{"compound": "AlGaNP", "space_group": "P-4m2, No. 115", "system": "lead-on-aluminum substitution (PbAl), site fraction 1/8", "method": "DFT (LDA)", "remark": "doubtful: it includes the strain energy of another functional's geometry", "substitution energy [eV]": 3.1}
{"compound": "ZnIr3Ru2(110) slab", "space_group": "P4/mmm, No. 123", "system": "5.7 Å thick film", "method": "HSEsol", "calculated energy band gap [eV]": 0.0}
{"compound": "SnPdLa", "space_group": "P-62m, No. 189", "method": "DFT (PBEsol)", "average volume per atom [Å³/atom]": 23}
{"compound": "LaSrTeSe(11-20) slab", "space_group": "R3m, No. 160", "system": "11.0 Å thick film", "method": "PET-OMat-S (machine-learned potential)", "surface energy σ [J/m^2]": 0.6}
{"compound": "CuIr", "space_group": "P4/nmm, No. 129", "method": "PET-OMat-S (machine-learned potential)", "lowest optical-branch frequency at the BZ center (negative for an imaginary mode) [cm^-1]": 111.8}
{"compound": "SnAg4Pd(010) slab", "space_group": "C2/m, No. 12", "system": "4.3 Å thick film", "method": "DFT (PBEsol)", "remark": "doubtful", "density of states within about 0.2 eV of the Fermi energy [states/eV per atom]": 0.210}
{"compound": "MnGe2", "space_group": "Fmmm", "method": "MS0", "net magnetization [Bohr magnetons per atom]": 0.3}
{"compound": "Al2NiO4", "space_group": "I41/amd, No. 141", "system": "tin-on-nickel substitution (SnNi), site fraction 1/4", "method": "PBEsol+U", "density of states within about 0.4 eV of the Fermi energy [states/eV per atom]": 0.207, "electron spin polarization in an energy window around EF [%]": -69.34, "total magnetization of the cell [μ_B]": 4.462, "largest single-site spin moment (m_max) [μ_B]": 1.618}
{"compound": "ordered Cd0.25Zn0.75Se", "space_group": "Pmm2, No. 25", "system": "neutral zinc-on-cadmium antisite (ZnCd), supercell size: 32 atoms, reference: pure elements", "method": "r²SCAN+rVV10", "ΔEf [eV]": -0.2}
{"compound": "ZnCd4MgS6", "space_group": "Pm, No. 6", "method": "DFT (r2SCAN)", "a [angstrom]": 7.059, "unit-cell edge length b [angstrom]": 4.064, "unit-cell parameter c [angstrom]": 9.979}
{"compound": "Ti3MoRh", "space_group": "Cmcm", "system": "(001) surface, 6.6 Å film", "method": "HSE12s", "remark": "doubtful: it includes the strain energy of another functional's geometry", "surface energy σ [J/m^2]": 2.4}
{"compound": "ZrTiCu2Si4", "space_group": "P4mm", "system": "neutral Si-on-Cu antisite, 32-atom cell, from the pure elements", "method": "hybrid DFT (HSE06)", "remark": "doubtful: it includes the strain energy of another functional's geometry", "ΔEf [eV]": -0.2}